When a C atom (bonded to H, O and 2 C) of intact adsorbed AlMe2(OiPr) on (101)-oriented α-cristobalite SiO2 with surface concentrations of 2.4 × 10¹⁴ OSi(CH3)3/cm² and 2.4 × 10¹⁴ OH/cm² (surface coverage 0.61 nm⁻²) is calculated with r²SCAN ΔSCF on r²SCAN+rVV10 geometries (remark: its lab check passed, but had no case like this; one of several forms of this termination), the C 1s BE (vs. E_vac of the adsorbate-free surface, one-point calibration to experiment) is 290.37 eV.
When a C atom (in C2H5; bonded to 3 H and C) of reacted InEt3 (split into C4H10In (on O) and C2H5 (on In)) on bare, unpassivated amorphous InGaZnO4 (surface coverage 0.86 nm⁻²) is calculated with r²SCAN ΔSCF on r²SCAN+rVV10 geometries (remark: its lab check passed, but had no case like this; one small patch, and a learned potential made the glass; other products may be lower), the C 1s BE (vs. E_vac of the adsorbate-free surface, one-point calibration to experiment) is 290.84 eV.
When a C atom (in C2H6Al; bonded to 3 H and Al, and to Ru of the surface) of reacted AlMe3 (split into C2H6Al (on O and Ru) and CH3 (on Ru)) on Ru(0001) surface with a 1/4 ML p(2×2) oxygen adlayer in hcp hollow sites (surface coverage 0.99 nm⁻²) is calculated with r²SCAN ΔSCF on r²SCAN+rVV10 geometries (remark: its lab check passed, but had no case like this; other products may be lower), the C 1s binding energy (referenced to the Fermi level, calibrated to one measured line) is 283.33 eV.
When a C atom (bonded to 3 H and C; one of 2 alike) of intact adsorbed iPrOH on amorphous Al2O3 bearing 7.2 fluorine atoms per square nanometer (surface coverage 0.90 nm⁻²) is calculated with HSE06 ΔSCF on r²SCAN+rVV10 geometries (remark: its lab check passed, but had no case like this; one small patch, and a learned potential made the glass; the surface is metastable, as it has a lower form), the C 1s BE (vs. E_vac of the adsorbate-free surface, one-point calibration to experiment) is 291.55 eV.